ruthenium (Ru) in P63/mmc, #194, open step along [1-100] on the (0001) surface, unreconstructed monolayer-high steps modeled by a (1 1 -2 14) vicinal slab with 9.4 Å terraces, mean value for the two steps that alternate | DFT (PBEsol) (remark: such dipoles came out smaller than the few measured ones) | step-induced dipole moment μ per edge repeat (μ > 0 lowers the work function): 0.394 D
amorphous SiO2 with 4.1 OH per nm², reaction O-H* + HfCp(NMe2)3 → O-Hf(C5H5)(NMe2)2* + HNMe2 (HfCp(NMe2)3 = (cyclopentadienyl)tris(dimethylamido)hafnium) at a full inhibitor layer of HCOOH (bound by HCOOH + OH* → CHO2* + H2O; 4.1 per nm²), less one molecule per cell,, 1.45 nm² cell, gas at 10 Pa | transition-state theory on r2SCAN+rVV10 (remark: not checked against measurements; from a constrained structure, not a true saddle; one patch of a glass that a learned potential made; other bonds change too; the slab has a lower form; with estimated vibrations) | log₁₀ of the net reaction rate per surface site (s⁻¹) at 150 °C, side reactions ignored: 4.1 | log₁₀ of the net reaction rate per surface site (s⁻¹) at 250 °C, side reactions ignored: 4.1 | log₁₀ of the net reaction rate per surface site (s⁻¹) at 350 °C, side reactions ignored: 4.0
interfacial C in coherently matched Ir(111)/Ru(0001), one impurity atom per 0.77 nm², near-coincidence match of 1:1 surface cells, in-plane rotation 0°, misfit accommodated by straining the ruthenium 0.5% and 0.5% | DFT (r2SCAN) (remark: this method missed its lab check; an idealized interface, with no sites tried inside the Ru; the conductor would break within itself first) | Rice-Wang change in work of separation per solute atom, solute on the Ir fracture surface (negative if embrittling): -1.85 eV | change in work of separation per unit area (solute on the Ir fracture surface): -0.39 J m-2
oxidation of the Ge–H bond in the germanium cluster model Ge(GeH3)(OH)2-H by HO2⁻ in water, 3 more waters included explicitly, 1 mol dm⁻³ etchant, oxidation proceeds stepwise | ωB97M-V/SMD//B3LYP-D4 (remark: this method missed its lab check; probably too high, as this functional overestimates saddles with a long O-O bond) | relative Gibbs energy of TS2 at 25 °C (forming H–O, breaking Ge–H and O–O, separated reactants = 0): 106.5 kJ/mol
interstitial H in amorphous In-Ga-O with an In/Ga atomic ratio of 2/1, charge -1, hydroxyl O bonded to Ga at 1.93 Å and In at 2.34 and 2.40 Å, next O at 1.98 Å from H | DFT (r2SCAN) (remark: a learned potential made the glass; this method's wavenumbers just missed their lab check) | O-H stretching frequency in the harmonic approximation: 3366 cm^-1 | O-H bond length: 0.984 angstrom | Bader charge on H: 0.60 e
elementary step CH3CH2CH2* → CH3CHCH2* + H* on the Si-terminated (011) surface of IrSi (axes b < a < c) | rev-vdW-DF2 | d_TS(C-H), breaking bond: 1.92 angstrom | TS imaginary mode frequency with a frozen slab (absolute value): 130 cm^-1 | net Bader charge of the adsorbate at the transition state: -0.29 e | ZPE(TS) − ZPE(reactant state): -0.16 eV
amorphous HfSiO4, reaction Hf-O + NH3 → Hf-NH2 + H-O of one molecule with one Hf-O bond, at one 1.97 Å bond picked for a low transition state and for a low product, with the attacked Hf bonded to 6 O, and the leaving O to 2 Hf at an angle of 107° to the bond | rev-vdW-DF2 on r2SCAN+rVV10 geometries (remark: barely checked against measurements; a learned potential made the glass; other bonds change too; probably about 0.2 eV too low, to judge by coupled cluster on molecules; the search is unsure in glasses with a metal; includes the molecule's move from another atom, where it may react more easily; the attacked bond doesn't fully break) | reaction barrier measured from the molecule's most stable state beside the bond: 1.80 eV
Ti at the Σ7 (111) twist grain boundary in fcc Cu, substituting on the most compressed Cu site, one solute atom per 1.16 nm² | DFT (r2SCAN) (remark: this method missed its lab check) | energy change on moving the solute from a substitutional site in bulk Cu to the segregation site: -0.08 eV
Si(001)-(2×1)-H surface, one P atom located just below the surface reaction site, reaction Ge2H6(g) + H* → GeH3* + GeH4(g) (exchange with a surface group; the two bonds swap partners) at a surface Si atom, 2.36 nm² simulation cell | RPBE//r2SCAN+rVV10 (remark: not checked against measurements; a lower path may exist; its electronic state is in doubt) | activation energy with respect to the adsorbed reactant: 1.81 eV | ΔE‡ measured from the infinitely separated reactants: 2.18 eV | E_a,rev (from adsorbed products): 1.89 eV | ΔE‡_overall, largest rise from any state to a subsequent one, desorption step included: 2.18 eV
gas-phase conversion of ZnCl2 to Zn(SiH3)Cl via silylation by Si2H6 with release of SiH3Cl | r2SCAN-D4//ωB97X-D3(BJ) (remark: not checked against measurements) | enthalpic barrier at 298 K from infinitely separated reactants along the singlet reaction path: 100.3 kJ/mol
the 180° domain wall on (10-10) in wurtzite Al0.833Y0.167N, the zigzag inversion boundary IDB*, one random arrangement of 216 sites | LDA on r2SCAN+rVV10 geometries (remark: not checked against measurements) | E_DW: 187 mJ/m² | mean barrier for sideways motion of the flat domain wall by one step: 467 mJ/m²
gas-phase fragmentation reaction [BCl2(PH3)]⁺ → [PH3]⁺ + BCl2 | ωB97M-V//ωB97X-D3(BJ) (remark: not checked against measurements) | dissociation energy at 0 K: 4.60 eV
diamond (carbon), substitutional Cu atom (Cu_C), net magnetization 2 μB (q = +1), 3 μB (q = 0) | DFT (r2SCAN) (remark: the spin is unsure; such energies were too low in their lab check) | classical (Franck-Condon) emission energy for radiative electron capture at charge +1: 3.68 eV | vertical optical ionization energy, electron to the conduction band, initial charge state 0: 3.95 eV | E_em for hole capture at q = 0 (vertical, if radiative): 0.41 eV | optical ionization energy (vertical) for hole detrapping from charge +1: 0.68 eV
amorphous Al2O3 with 7.2 OH/nm², W(CO)6 adsorbed on a full inhibitor layer of (dimethylamino)trimethylsilane (bound by SiMe3(NMe2) + H* → SiC3H9* + C2H7N; 2.7 per nm²), 1.11 nm² periodic slab model | transition-state theory on HSE06-D3(BJ)//r2SCAN+rVV10 (remark: not checked against measurements; one patch of a glass that a learned potential made; the slab has a lower form; with estimated vibrations) | Arrhenius activation energy for molecular desorption (250 °C): 0.62 eV | log10 k_des (k_des in s⁻¹) for desorption of the intact molecule at 150 °C: 9.1 | log10 k_des (k_des in s⁻¹) for desorption of the intact molecule at 250 °C: 10.6 | log10 k_des (k_des in s⁻¹) for desorption of the intact molecule at 350 °C: 11.5
Cu substituting for Al at the coincidence interface of RuAl(110) with Ti-terminated TiN(111), substituting for Al 1.5 Å from the interface plane, one solute atom per 1.64 nm², matched at 13:21 surface cells, rotated by 11.3°, TiN strained by 1.7% and -1.2% | DFT (r2SCAN) (remark: not checked against measurements; an idealized interface, with no sites tried inside the TiN) | energy change on moving the solute from a substitutional site in bulk RuAl to the segregation site: -0.41 eV
MoCl4 adsorbed on Mo(321) | rev-vdW-DF2 (remark: some starts fell apart, so it may be short-lived) | adsorption zero-point energy difference, adsorbed minus free state: 0.01 eV | adsorbate net charge from Bader charge analysis: -1.64 e | work function change upon adsorption at one adsorbate per 1.11 nm²: 0.09 eV | highest harmonic vibrational frequency of the adsorbate: 254 cm^-1
ZB gallium arsenide, Ru dopant on a Ga site (Ru_Ga), net magnetization 0 μB (q = +1), 1 μB (q = 0) | HISS (remark: such values missed their lab check) | lattice relaxation energy in charge state +1, starting from the relaxed structure of charge state 0: 0.19 eV | S (q = +1, from the q = 0 geometry): 12 | effective harmonic phonon energy of the q = +1 potential energy curve in the +1/0 configuration coordinate diagram: 15 meV | lattice relaxation energy in charge state 0, starting from the relaxed structure of charge state +1: 0.20 eV | S (q = 0, from the q = +1 geometry): 13 | effective harmonic phonon energy of the q = 0 potential energy curve in the +1/0 configuration coordinate diagram: 15 meV
CuAu-I ordered InGaAs2 in P-4m2, #115, interstitial Cr (Cr_i) diffusion, an ordered alloy, path: the lowest for long-range travel within one plane, charge +1 | hybrid DFT (HSE06) (remark: a rival form or path lies close; not checked against measurements) | ΔP_min, lowest principal value of the transition-state elastic dipole tensor less the orientational average of the ground-state one (P > 0 for expansion): 0.2 eV | middle eigenvalue of ΔP = P_saddle − ⟨P_ground state⟩, with ⟨ ⟩ the average over orientations (positive for lattice expansion): 1.7 eV | largest principal value of the saddle-point elastic dipole tensor relative to the orientationally averaged ground-state dipole tensor (positive for lattice expansion): 3.9 eV
silicon-doped tetragonal-phase HfO2 (P42/nmc), doping level 6.25% of cation sites, Hf30Si2O64 SQS supercell, one configuration, matched to the polar phase's (111) plane at +2% biaxial strain, own lowest-energy orientation | r2SCAN+rVV10 (remark: not checked against measurements; the tetragonal cell is distorted, and is tetragonal only on average) | average high-frequency dielectric constant ε_∞: 4.61
Ge dangling bond bonded to two Si atoms and one Ge atom near the interface between SiO2 and fully relaxed Si0.5Ge0.5(001), 0.9 Å into the Si0.5Ge0.5 from interface 1, total charge 0, reaction: Ge• + H2O → Ge-OH + H | r2SCAN+rVV10 (remark: one path at one site in one model; the released atom ends up bonded, not free; the products have a lower arrangement; not checked against measurements) | back-reaction barrier, E_b,rev: 0.43 eV | ΔE_rxn: 0.49 eV
C at the Σ9 (221)[1-10] symmetric tilt grain boundary in fcc Rh, interstitial, 2.31 solute atoms per nm² | PBEsol + Landauer transport (remark: the same calculation in r2SCAN missed its lab check on pure metals' clean boundaries; may not be converged) | RA_doped − RA_clean: 0.063 fΩ m² | AR: 0.471 fΩ m² | mean reflection coefficient for electrons: 51.4 % | conductance per area from the Landauer formula: 1.091 ×10¹⁵ S/m²
Ruddlesden-Popper Sr3Ti2O7 with Sr-site Ca substitution (x = 2/2 per formula unit), lowest arrangement found, stress-free, space group Cc, the ideal Ruddlesden-Popper cell's axes a ≤ b, single domain at 0 K and fixed strain | DFT-LDA (remark: the same calculation in r2SCAN+rVV10 missed its lab check; the cell is polar, so this may be a frozen ferroelectric's response) | lowest principal static dielectric constant: 26.5 | second-largest principal static dielectric constant: 68.3 | static relative permittivity ε_r (maximum principal value): 74.3
gas-phase reaction CH2CHCCH → CHCCCH + H2 | ωB97M(2)//PBE0-D3(BJ) (remark: not checked against measurements) | ΔH_rxn at 298 K: 173.8 kJ/mol
vacant O site in low-density amorphous InGaZnO4 (mass density 5.24 g/cm³), number of atoms: 168, sample index: 5 | HSE06 + transition-state theory with r2SCAN prefactors (remark: a learned potential made the glass; not checked against measurements; corrected for the glass's own relaxation) | log₁₀(D / cm² s⁻¹) at 100 °C for E_F = E_CBM, including trapping at q = 0: -28.1 | log₁₀(D / cm² s⁻¹) at 200 °C for E_F = E_CBM, including trapping at q = 0: -22.1 | log₁₀(D / cm² s⁻¹) at 300 °C for E_F = E_CBM, including trapping at q = 0: -18.2 | log₁₀(D / cm² s⁻¹) at 400 °C for E_F = E_CBM, including trapping at q = 0: -15.5